formula; case; method; remark; result
CH2C(C)C(ads) on Ru(10-15); -; RPBE//rev-vdW-DF2; the same calculation in rev-vdW-DF2 missed its lab check; formation energy ΔE_f with respect to gaseous CH4 and H2 5.34 eV
P at the Σ17 (410)[001] symmetric tilt grain boundary in fcc Cu; substituting on the most open Cu site, one solute atom per 0.79 nm²; r²SCAN; this method missed its lab check; energy of the segregated solute minus that of the solute on a substitutional site in bulk Cu 0.00 eV
single Ir atom on freestanding pristine monolayer InSe; saddle-point geometry for through-sheet diffusion; r2SCAN+rVV10; -; "normal distance to the central plane of the 2D layer 1.67 Å; Bader effective charge of Ir, positive for electron loss -0.46 e; atomic moment of iridium by Hirshfeld analysis 0.46 μB; total magnetisation 1 μB; shortest Ir-Se distance 2.42 Å; shortest Ir-In distance 2.52 Å"
protonolysis reaction NbCl5(g) + N2H4(g) → Nb(NH2NH)Cl4(g) + HCl(g); -; ωB97X-D3(BJ); -; "ΔS_TS (298 K, 1 bar, singlet, step 1 of 2, vs. separated reactants) -187.3 J/(mol K); zero-point vibrational energy (ZPVE) of the transition state relative to the separated reactants for singlet step 1 of 2 6.0 kJ/mol"